First-principles data

Formula	Space group	System	Theory	Remark	Result
L12 MnPt$_{3}$	-	Ir$_{\mathrm{Pt}}$ center, 4.17% Ir substitution	HSEsol	-	DOS near E$_{F}$ (about ±0.4 eV) 0.505 states/eV per atom; spin polarization P close to the Fermi level 8.91 %; total spin moment m$_{s}$ of the cell 38.95 Bohr magnetons; max. atomic spin moment m$_{s}$ 4.292 Bohr magnetons
intermetallic YTi$_{2}$Co$_{3}$	P4/mmm, No. 123	-	r²SCAN	-	DOS near E$_{F}$ (about ±0.4 eV) 0.748 states/eV per atom
La2PtGa	P21/m	neutral Ga vacancy, 32-atom cell	PBEsol	-	DOS near E$_{F}$ (about ±0.4 eV) 0.999 states/eV per atom
Ir$_{3}$NiSi$_{2}$ (iridium nickel silicide)	Pmc2$_{1}$, No. 26	Ge$_{\mathrm{Si}}$ center (next to 9 Ir and 1 Ni), 1 of 8 replaced	PBEsol	-	DOS near E$_{F}$ (about ±0.4 eV) 0.583 states/eV per atom
intermetallic Rh$_{3}$Sn	I4/mmm, No. 139	Bi$_{\mathrm{Sn}}$ center, 1 of 8 replaced	PBEsol	-	DOS near E$_{F}$ (about ±0.4 eV) 1.091 states/eV per atom
ZrAuGe$_{2}$ (zirconium gold germanide)	C2/m, No. 12	neutral Au$_{\mathrm{i}}$ center, 32-atom host supercell	HSEsol	-	DOS near E$_{F}$ (about ±0.4 eV) 0.320 states/eV per atom
ZnWF$_{6}$ (zinc tungsten fluoride)	R$\bar{3}$, No. 148	neutral v$_{\mathrm{Zn}}$ center, 32-atom host supercell	LDA+U	-	DOS near E$_{F}$ (about ±0.4 eV) 0.961 states/eV per atom
In$_{3}$Al$_{3}$N$_{4}$As$_{2}$	Cm, No. 8	-	r2SCAN+D4	-	DOS near E$_{F}$ (about ±0.4 eV) 0.072 states/eV per atom
Zr$_{5}$Sb$_{3}$P	P6$_{3}$/mcm, No. 193	-	BEEF-vdW	-	DOS near E$_{F}$ (about ±0.4 eV) 0.580 states/eV per atom
Y$_{2}$Ir$_{3}$PtSi$_{4}$ (yttrium iridium platinum silicide)	C222, No. 21	Sn$_{\mathrm{Si}}$ center (site 3 of 3), 1 of 12 replaced	TM	-	DOS near E$_{F}$ (about ±0.4 eV) 0.464 states/eV per atom
BaLa$_{2}$Se$_{3}$ (barium lanthanum selenide)	P$\bar{3}$m1, No. 164	neutral Ba$_{\mathrm{La}}$ center, 24-atom host supercell	HSEsol	-	DOS near E$_{F}$ (about ±0.4 eV) 0.319 states/eV per atom
Sc10Sb3As3	P-62m	neutral Sb interstitial, 32-atom cell	HSE06	-	DOS near E$_{F}$ (about ±0.4 eV) 0.582 states/eV per atom
YCoSb2	P4/nmm	neutral H interstitial, 32-atom cell	HSE03	-	DOS near E$_{F}$ (about ±0.4 eV) 0.343 states/eV per atom; spin polarization P close to the Fermi level -24.88 %; total spin moment m$_{s}$ of the cell 12.38 Bohr magnetons; max. atomic spin moment m$_{s}$ 1.736 Bohr magnetons
TaN (tantalum nitride)	P6$_{3}$/mmc, No. 194	-	r²SCAN	-	DOS near E$_{F}$ (about ±0.4 eV) 0.159 states/eV per atom
La$_{4}$GeP$_{2}$Se	P2/m, No. 10	neutral v$_{\mathrm{La}}$ center (next to 2 Ge, 3 P and 1 Se), 32-atom host supercell	LDA	-	DOS near E$_{F}$ (about ±0.4 eV) 0.453 states/eV per atom
intermetallic Cu$_{8}$GaAl$_{2}$	P$\bar{1}$, No. 2	Au$_{\mathrm{Cu}}$ center (site 3 of 4), 1 of 24 replaced	PBEsol	-	DOS near E$_{F}$ (about ±0.4 eV) 0.263 states/eV per atom
VWIrRh5	Amm2	-	MS-B86bl	-	DOS near E$_{F}$ (about ±0.4 eV) 0.626 states/eV per atom; E$_{mix}$ (ref. W$_{2}$IrRh$_{5}$ and V$_{2}$IrRh$_{5}$, both Amm2) -6.014 meV/atom
MgZrPd	P31m	neutral Mg-on-Pd antisite (6-fold site), 27-atom cell	HISS	doubtful: the average over energy may be far from the value at the Fermi level itself, and can even change the other way	DOS near E$_{F}$ (about ±0.4 eV) 0.621 states/eV per atom
ZrInSb$_{2}$ (zirconium indium antimonide)	Amm2, No. 38	neutral In$_{\mathrm{Zr}}$ center, 24-atom host supercell	r²SCAN	-	DOS near E$_{F}$ (about ±0.4 eV) 0.422 states/eV per atom
intermetallic Fe$_{3}$Co$_{2}$Ni$_{7}$	Amm2, No. 38	-	PBEsol	-	DOS near E$_{F}$ (about ±0.4 eV) 0.820 states/eV per atom; spin polarization P close to the Fermi level -47.56 %; max. atomic spin moment m$_{s}$ 2.782 Bohr magnetons
intermetallic Zr$_{2}$Ni$_{3}$CuGa$_{2}$	P3m1, No. 156	-	PBEsol	-	DOS near E$_{F}$ (about ±0.4 eV) 0.593 states/eV per atom
Y2Ru3CoSi4	P-4m2	neutral Y interstitial, 30-atom cell	HSE06	-	DOS near E$_{F}$ (about ±0.4 eV) 0.285 states/eV per atom
intermetallic PdCuSn$_{4}$	Fmmm, No. 69	-	HSE12	-	DOS near E$_{F}$ (about ±0.4 eV) 0.324 states/eV per atom
intermetallic Rh$_{9}$Co$_{2}$Zn	P4/mmm, No. 123	-	optPBE-vdW	-	DOS near E$_{F}$ (about ±0.4 eV) 1.317 states/eV per atom; spin polarization P close to the Fermi level -5.71 %; max. atomic spin moment m$_{s}$ 1.805 Bohr magnetons